When Cs2C7N10 (P1) is calculated with r²SCAN+rVV10, the average sound velocity vm is 1.45 km s⁻¹, the highest acoustic velocity v_max over all propagation directions is 9.38 km s⁻¹, the minimum acoustic velocity v_min over all propagation directions is 0.62 km s⁻¹, the polycrystalline specific acoustic impedance ρv_L is 10.9 MRayl and the Cahill–Watson–Pohl κL,min at T = 300 K is 0.68 W/(m K).
We ran r²SCAN on SiNH (Iba2) and found that its average sound velocity vm is 2.37 km s⁻¹, its highest acoustic velocity v_max over all propagation directions is 10.80 km s⁻¹, its minimum acoustic velocity v_min over all propagation directions is 1.61 km s⁻¹, its polycrystalline specific acoustic impedance ρv_L is 10.5 MRayl and its Cahill–Watson–Pohl κL,min at T = 300 K is 1.16 W/(m K).